| formula | case | theory | remark | result |
|---|---|---|---|---|
| inward diffusion of H at the Cu(100) surface | the most weakly bound atom of an adsorbed layer of 15.4 H atoms/nm² (9 per cell), with the others left on the surface, from its most stable site on the surface to that up to 2.15 Å deep, no tunneling | RPBE + harmonic transition-state theory on rescaled rev-vdW-DF2 geometries and vibrations | not checked against measurements; a lower minimum on the outer side makes the barrier from there higher; rough, as the saddle is mainly a motion of other atoms; the saddle leads to a state with another adatom moved | log10 of the rate constant in s⁻¹ (200 °C) 10.5; log10 of the rate constant in s⁻¹ (300 °C) 11.0; log10 of the rate constant in s⁻¹ (400 °C) 11.3 |
| amorphous SrTiO3 | reaction Sr-O + H2 → Sr-H + H-O of one molecule with one Sr-O bond, at one 2.54 Å bond picked for a low transition state, with the attacked Sr bonded to 7 O, and the leaving O to 1 Ti and 3 Sr at angles of 100°, 104° and 146° to the bond | transition-state theory on r²SCAN+rVV10 | not checked against measurements; a learned potential made the glass; other bonds change too; may be several orders of magnitude too high; the search is unsure in glasses with a metal; reducing the cations instead may be far more favourable; includes the molecule's move from another atom, where it may react more easily; the attacked bond doesn't fully break; no tunnelling or back reaction | log10 of the rate constant in s⁻¹ (once the molecule is beside the bond, 25 °C) 9.7 |
| non-crystalline Ta2O5 | reaction Ta-O + H2S → Ta-SH + H-O of one molecule with one Ta-O bond, single reaction site picked for a low TS: breaking bond 2.01 Å, first shell of attacked Ta 5 O, first shell of leaving O 3 Ta, angles to the bond at leaving atom 100° and 141° | transition-state theory on r²SCAN+rVV10 | not checked against measurements; a learned potential made the glass; may be several orders of magnitude too high; the search is unsure in glasses with a metal; rough, as the saddle's unstable mode wasn't resolved; the attacked bond doesn't fully break; the product is barely a minimum; no tunnelling or back reaction | log10 of the rate constant in s⁻¹ (once the molecule is beside the bond, 25 °C) 0.6; log10 of the rate per bond in s⁻¹ (in equilibrium with the gas at 1 bar, 25 °C) -8.3 |
| outward diffusion of H at the Al-terminated γ-TiAl(110) surface | indices of the four-atom cell, the most weakly bound atom of an adsorbed layer of 10.2 H atoms/nm² (7 per cell), with the others left on the surface, from its most stable site up to 2.15 Å deep to that on the surface, no tunneling | BEEF-vdW + harmonic transition-state theory on rescaled rev-vdW-DF2 geometries and vibrations | not checked against measurements; rough, as the saddle is mainly a motion of other atoms | log10 of the rate constant in s⁻¹ (200 °C) 4.5; log10 of the rate constant in s⁻¹ (300 °C) 5.9; log10 of the rate constant in s⁻¹ (400 °C) 6.9 |
| B in-diffusion at the Si/Ti-terminated C54-TiSi2(131) surface | axes a < b < c, 1.4 B atoms/nm², from its most stable site up to 2.15 Å deep to that 2.15 to 4.3 Å deep | rev-vdW-DF2 + harmonic transition-state theory | not checked against measurements; the saddle leads to a state with a displaced host atom | log10 of the rate constant in s⁻¹ (200 °C) 0.3; log10 of the rate constant in s⁻¹ (300 °C) 2.5; log10 of the rate constant in s⁻¹ (400 °C) 4.1 |
| hydrogen ingress at the stepped (211) face of iridium | most weakly bound H of a 15.1 atoms/nm² adlayer (11 per cell), others left on the surface, from its most stable surface site to the most stable site up to 2.15 Å deep, no tunneling | BEEF-vdW + harmonic transition-state theory on rescaled rev-vdW-DF2 geometries and vibrations | not checked against measurements; a lower route may have been missed | log10 of the rate constant in s⁻¹ (200 °C) -0.5; log10 of the rate constant in s⁻¹ (300 °C) 1.9; log10 of the rate constant in s⁻¹ (400 °C) 3.5 |
| non-crystalline Ga2O3 | reaction Ga-O + H2 → Ga-H + H-O of one molecule with one Ga-O bond, breaking one 1.78 Å bond picked so that both TS and product lie low in energy, where the target Ga has 4 bonds to O and the outgoing O has 2 to Ga meeting at 140° | transition-state theory on r²SCAN+rVV10 | not checked against measurements; a learned potential made the glass; the search is unsure in glasses with a metal; reducing the cations instead may be far more favourable; the attacked bond doesn't fully break; no tunnelling or back reaction | log10 of the rate constant in s⁻¹ (once the molecule is beside the bond, 400 °C) 10.5; log10 of the rate per bond in s⁻¹ (in equilibrium with the gas at 1 bar, 400 °C) 1.8; log10 of the rate constant in s⁻¹ (once the molecule is beside the bond, 900 °C) 11.3; log10 of the rate per bond in s⁻¹ (in equilibrium with the gas at 1 bar, 900 °C) 3.8 |
| amorphous MgSiO3 | reaction Si-O + H2 → Si-H + H-O of one molecule with one Si-O bond, at one 1.63 Å bond picked as typical, with the attacked Si bonded to 4 O, and the leaving O to 1 Si and 2 Mg at angles of 117° and 125° to the bond | transition-state theory on r²SCAN+rVV10 | not checked against measurements; a learned potential made the glass; other bonds change too; may be several orders of magnitude too high; the search is unsure in glasses with a metal; the highest of 3 saddles; includes the molecule's move from another atom, where it may react more easily; rough, as the saddle's unstable mode wasn't resolved; a higher saddle may lie on the way; no tunnelling or back reaction | log10 of the rate constant in s⁻¹ (once the molecule is beside the bond, 25 °C) -22.3 |
| inward diffusion of F at the Mo/Si-terminated tetragonal MoSi2(110) surface | 1.9 F atoms/nm², from its most stable site on the surface to that 2.15 to 4.3 Å deep | r²SCAN+rVV10 + harmonic transition-state theory on rescaled rev-vdW-DF2 geometries and vibrations | not checked against measurements; rough, as the saddle is mainly a motion of other atoms; the saddle leads to a state with a displaced host atom | log10 of the rate constant in s⁻¹ (200 °C) -51.1; log10 of the rate constant in s⁻¹ (300 °C) -40.2; log10 of the rate constant in s⁻¹ (400 °C) -32.5 |
| a-SiO2 (1 OH per 6 Si, Si36O75H6 supercell) | reaction Si-O + CH3OH → Si-OCH3 + H-O of one molecule with one Si-O bond, attack on Si bonded to 4 O, cleaving one 1.61 Å bond to O that bridges 2 Si at 141°, site chosen for low product energy | transition-state theory on r²SCAN+rVV10 | not checked against measurements; the glass is a bond-switching model; may be several orders of magnitude too high; no tunnelling or back reaction | log10 of the rate constant in s⁻¹ (once the molecule is beside the bond, 25 °C) 0.5; log10 of the rate per bond in s⁻¹ (in equilibrium with the gas at 1 bar, 25 °C) -4.5 |
| H migration toward the Si-terminated (021) face of ZrSi2 from below | axes c < a < b, the most weakly bound atom of an adsorbed layer of 9.8 H atoms/nm² (6 per cell), with the others left on the surface, from its most stable site 2.58 to 5.16 Å deep to that up to 2.58 Å deep, no tunneling | BEEF-vdW + harmonic transition-state theory on rescaled rev-vdW-DF2 geometries and vibrations | not checked against measurements | log10 of the rate constant in s⁻¹ (200 °C) 10.6; log10 of the rate constant in s⁻¹ (300 °C) 11.1; log10 of the rate constant in s⁻¹ (400 °C) 11.4 |
| C migration toward the Al-terminated (110) face of Al3Ta from below | C areal density 1.4 nm⁻², from the energetically preferred site 2.15–5 Å below the surface to that in the top 2.15 Å | RPBE + harmonic transition-state theory on rescaled rev-vdW-DF2 geometries and vibrations | not checked against measurements; a whole plane shifted sideways, so it may depend on the slab's size; a lower route may have been missed | log10 of the rate constant in s⁻¹ (200 °C) -9.8; log10 of the rate constant in s⁻¹ (300 °C) -5.8; log10 of the rate constant in s⁻¹ (400 °C) -3.0 |
| inward diffusion of O at the Si-terminated TaSi2(10-12) surface | the most weakly bound atom of an adsorbed layer of 9.8 O atoms/nm² (10 per cell), with the others left on the surface, from its most stable site on the surface to that up to 2.15 Å deep | rev-vdW-DF2 + harmonic transition-state theory | not checked against measurements; metastable, as a structure with one of the layer's atoms under the surface lies lower; a whole plane shifted sideways, so it may depend on the slab's size | log10 of the rate constant in s⁻¹ (200 °C) -10.8; log10 of the rate constant in s⁻¹ (300 °C) -6.7; log10 of the rate constant in s⁻¹ (400 °C) -3.7 |
| oxygen diffusion toward the stepped Rh(211) surface from below | oxygen overlayer of 5.6 atoms/nm² (4 per cell), most loosely bound atom migrating from its most stable interstitial site in the top 2.15 Å to its most stable adsorption site, others left adsorbed | r²SCAN+rVV10 + harmonic transition-state theory on rescaled rev-vdW-DF2 geometries and vibrations | not checked against measurements; the slab may have a lower magnetic state | log10 of the rate constant in s⁻¹ (200 °C) 8.2; log10 of the rate constant in s⁻¹ (300 °C) 9.0; log10 of the rate constant in s⁻¹ (400 °C) 9.7 |